Calculated properties

ωB97M-V/SMD//B3LYP-D4 with no outer waters predicts that [Ce(HSO4)(H2O)8]3+ (solvent: water) (tricapped trigonal prismatic, singlet, ligand bound by 1 sulfuryl O, protonated at sulfuryl O; ligand, in any protonation state: sulfate) has an IAO-derived charge on the cerium atom of 1.52 e, an intrinsic atomic orbital charge on the hydrogen sulfate ligand of -0.6 e, a mean IAO fragment charge per aquo ligand of 0.26 e and a highest IAO charge on any H atom of 0.446 e.